Simulation summary

Formula	Symmetry	Case	measured	Method	Remark	Result
Ag3Au3Sn2	#6	-	-	DFT-PBEsol	-	volumetric mass density 13.07 g/cm^3; average distance from each atom to its closest neighbor 2.896 Å; a-axis length 5.215 Å; lattice parameter b 4.812 Å; cell parameter along the c axis 5.833 Å; β (conventional cell) 90.01 deg
Ge2InBiTe5	P3m1	-	-	rev-vdW-DF2	-	theoretical energy band gap 0.00 eV
HfPtS4	#10	uniaxial strain ε = +3% along [100]	-	r2SCAN+rVV10	-	theoretical Eg^dir 1.145 eV
CdS	#186	under biaxial strain of +1% in the (10-10) plane, other dimensions fixed	unstrained CdS (phase not stated): electron mass 0.2 m_e (isotropic)	GLLB-SC	-	electron band mass 0.17 mₑ
NaBiH6	R-3	-1.5% biaxial strain in the (0001) plane	-	DFT-PBE	doubtful	DOS within ~0.2 eV of EF 0.067 states/eV per atom
BCT-ZnO	-	(001) plane strained biaxially by +3%	unstrained ZnO (P63mc): electronic permittivity 3.7 (optical frequencies); unstrained ZnO (hexagonal): refractive index 2.01 (powder, pigment)	revPBE+D3(BJ)	doubtful	mean electronic dielectric constant ε∞ 4.789; orientationally averaged refractive index in the long-wavelength limit 2.188
LiCdH2	#123	-	-	DFT-r2SCAN	-	formation enthalpy 0.08 eV/atom
In7PAs5Sb	#160	-	-	TPSS	doubtful: it includes the strain energy of another functional's geometry	formation enthalpy -0.16 eV/atom